First-principles data

When the (001) surface of Ni9SiTe2 in P4mm (slab: large) is calculated with r2SCAN, the r²SCAN adsorption energy of H is -0.09 eV, the r2SCAN-calculated adsorption energy E$_{ads}$ for CO is -0.04 eV and the atomic hydrogen adsorption energy minus CO adsorption energy from the r²SCAN meta-GGA is -0.06 eV. When PrRhSi in P4/nmm is calculated with r2SCAN (remark: 4f moments left out), the net magnetic moment μ is 0.00 μ_B/atom. We ran r2SCAN on NTi$_2$Zn$_2$ in P-3m1 and found that its ρ$_{calc}$ is 6.00 g/cm3, its decomposition energy (negative if stable) is 23 meV atom⁻¹, its cohesive energy E$_c$ is 4.36 eV atom⁻¹ and its N(E$_F$) is 0.40 per eV per atom. When the (001) face of Cl$_3$KSn in Pnma is calculated with r²SCAN+rVV10, the surface energy is 0.17 J m⁻². When As$_2$CdMgSe$_2$Sr$_3$ in P2/m is calculated with DD-RSH-CAM with spin-orbit coupling, the computed DD-RSH-CAM minimum direct gap minus fundamental gap is 0.06 eV. When TlLaO3 in Pnma is calculated with HSE06, the computed VBM–CBM gap is 1.94 eV. When Cs$_2$GeMgTe$_4$ in Fddd is calculated with r²SCAN+rVV10, the cell volume per atom is 41.9 Å³ per atom. When Mg$_{14}$ScY in F-43m is calculated with r2SCAN, the ρ$_{calc}$ is 2.09 g/cm3, the decomposition energy (negative if stable) is 34 meV atom⁻¹, the cohesive energy E$_c$ is 2.01 eV atom⁻¹ and the N(E$_F$) is 0.60 per eV per atom. We ran r2SCAN on the (001) face of AlFe$_2$Mn in I4/mmm (slab: large) and found that its r²SCAN adsorption energy of N is -1.70 eV, its r²SCAN adsorption energy of O is -1.64 eV and its r²SCAN adsorption energy difference ΔE_N* − ΔE_O* is -0.06 eV. When Al$_2$N$_4$SiZn in Pmn2$_1$ is calculated with r²SCAN+rVV10, the cell volume per atom is 10.3 Å³ per atom. When Ba$_4$GaMn$_3$O$_{28}$P$_8$ in P1 is calculated with r²SCAN+U, the ΔH$_f$ is -2.74 eV atom⁻¹. When La$_2$O$_3$ in R-3c is calculated with derived from HSE06, and from the study of self-trapping (r²SCAN, with the carrier's self-interaction removed), with any spin-orbit correction, the computed band gap (including any spin-orbit correction) minus the self-trapped hole level depth is 4.04 eV.